Compound  Symmetry  Theory  Remark  Hole effective mass (harmonic mean over directions) [m0]
ordered Mg0.5Zn0.5In2SiN4  Amm2  DFT-LDA  -  1.028
Cd4HgSSe4  Imm2  DFT (PBEsol)  doubtful: the gap is so narrow that the bands may be inverted  0.091
ordered MgPbSe1.5Te0.5  P1  r2SCAN meta-GGA  -  0.377
ordered In0.2Ga0.4Al0.4Sb  Cm  optPBE-vdW  -  0.073
ordered BaN3Br0.5Cl0.5  Pm  LAK  doubtful  7.510
ordered K0.5Na0.5LaSn2O6  I4/mmm  mBJ  doubtful  2.474
PbSrHfS4  Cmmm  HISS  doubtful  0.899
Li2SiTeSe2  Cmc21  WC  -  0.485